DFT results

ZrSnSe2Te2, sheet | GGA-PBE | average DOS within approximately ±0.2 eV of the Fermi level: 0.263 states/eV per atom
rhombohedral Ti4C3 (space group R3m), uniaxial [0001] strain of -1% | GGA-PBEsol | average DOS within approximately ±0.2 eV of the Fermi level: 0.391 states/eV per atom | ΔE vs. the undeformed cell: 1.006 meV atom⁻¹ | uniaxial tensile stress (negative in compression): -2.752 GPa
rhombohedral Co3NiCu (space group R3m) | GGA-PBEsol | average DOS within approximately ±0.2 eV of the Fermi level: 0.901 states/eV per atom | spin polarization ratio near the Fermi energy: -65.28 % | maximum atom-resolved spin moment: 1.705 μB
orthorhombic NbMoO5 (space group Amm2), ε_biax = -1% in the (010) plane | GGA-PBEsol | average DOS within approximately ±0.2 eV of the Fermi level: 0.266 states/eV per atom | spin polarization ratio near the Fermi energy: 20.19 % | ΔE vs. the undeformed cell: 3.511 meV atom⁻¹ | average of the two in-plane principal stresses (tension taken as positive): -4.027 GPa
tetragonal Ga2Cu (space group P4/mmm) | GGA-PBE | average DOS within approximately ±0.2 eV of the Fermi level: 0.352 states/eV per atom | ⟨vF⟩: 10.68 10⁵ m/s
B2 PdIn, at 5 GPa | GGA-PBEsol | average DOS within approximately ±0.2 eV of the Fermi level: 0.328 states/eV per atom | ⟨vF⟩: 10.89 10⁵ m/s | melting point: 1589 K [expt.: PdIn (CsCl type, Pm-3m) at ambient pressure: melting point 1285 °C]
MnP-type PdSi | RPBE | average DOS within approximately ±0.2 eV of the Fermi level: 0.288 states/eV per atom
In2Al (space group I4/mmm) | GGA-PBEsol | average DOS within approximately ±0.2 eV of the Fermi level: 0.478 states/eV per atom
tetragonal Ba2TiTaO6 (space group P4/mmm), sheared by +2.25% between the [100] and [001] axes | GGA-PBE | average DOS within approximately ±0.2 eV of the Fermi level: 0.236 states/eV per atom | ΔE vs. the undeformed cell: 2.062 meV atom⁻¹ | shear stress component: 2.172 GPa
orthorhombic RuPtPdNi (space group Pmmm), sheared by +3% between the [001] and [010] axes | DFT-LDA | average DOS within approximately ±0.2 eV of the Fermi level: 1.456 states/eV per atom | ΔE vs. the undeformed cell: 5.574 meV atom⁻¹ | shear stress component: 4.560 GPa
orthorhombic NiPdSi2 (space group Pmc21) | GGA-PBE | average DOS within approximately ±0.2 eV of the Fermi level: 0.290 states/eV per atom
cubic BeHgF3 (space group Pm-3m) | DFT-LDA | average DOS within approximately ±0.2 eV of the Fermi level: 0.335 states/eV per atom
rhombohedral AuGaPAs (space group R3m) | DFT-LDA | average DOS within approximately ±0.2 eV of the Fermi level: 0.381 states/eV per atom | ⟨vF⟩: 6.355 10⁵ m/s
trigonal ZnPtSe2 (space group P-3m1) | GGA-PBEsol | average DOS within approximately ±0.2 eV of the Fermi level: 0.511 states/eV per atom | ⟨vF⟩: 5.158 10⁵ m/s
WS3 (space group Pm-3m) | GGA-PBE | average DOS within approximately ±0.2 eV of the Fermi level: 0.651 states/eV per atom
trigonal VMoC (space group P3m1) | r2SCAN meta-GGA | average DOS within approximately ±0.2 eV of the Fermi level: 0.473 states/eV per atom | ⟨vF⟩: 4.843 10⁵ m/s